| Crystal | Method | Magnetic moment [μB per atom] |
|---|---|---|
| rutile-type CoF₂ | WC | 0.0 |